Simulation summary

Formula, Symmetry, System, Method, Remark, Electron affinity [eV]
ZnBeS2, #26, "(010) surface, t_film = 18.8 Å", HSEsol, -, 2.5
AgZnGaTe3, Cm, "(010) surface, 6.5 Å film", HSE, -, 3.8
W2S3Te, P2/m, "sheet, 1 layer", DFT-LDA, doubtful, 3.5
AgBaI3, #12, "(001) surface, t_film = 10.2 Å", GGA-PBEsol, -, 2.7
AlScN2, #156, "(11-20) surface, t_film = 5.0 Å", optB88-vdW, -, 2.4
scheelite-type MoCaO4, -, "(001) surface, t_film = 8.5 Å", r²SCAN, -, 4.0
Al3GaP3As, #156, "(11-20) surface, t_film = 3.9 Å", GGA-PBEsol, -, 3.9
AlGa4As4Sb, #160, "(11-20) surface, t_film = 8.1 Å", r²SCAN, -, 3.9